DFT results

[DFT (PBEsol)] Ba1 Cu2 Te2 (P-3m1): hole mass (harmonic mean over directions) = 0.197 m_e